MACE-MPA-0 (machine-learned potential) run on monoclinic Pb₂SnHgS₄ (P2/m) (remark: without LO-TO splitting) finished: highest phonon wavenumber at q = 0 (without LO–TO splitting) = 232 cm⁻¹
SevenNet-l3i5 (machine-learned potential) run on trigonal SrScIr₂Ga₂ (P3̄m1) (remark: without LO-TO splitting) finished: highest phonon wavenumber at q = 0 (without LO–TO splitting) = 191 cm⁻¹
PET-OMat-S (machine-learned potential) run on tetragonal ordered Mg₂Ir₂GaSi₀.₅Ge₀.₅ (I4mm) (remark: without LO-TO splitting) finished: highest phonon wavenumber at q = 0 (without LO–TO splitting) = 341 cm⁻¹
DFT (PBEsol) run on monoclinic HfTi₂PdNi₃Sb₄ (Pm) (remark: without LO-TO splitting) finished: highest phonon wavenumber at q = 0 (without LO–TO splitting) = 267 cm⁻¹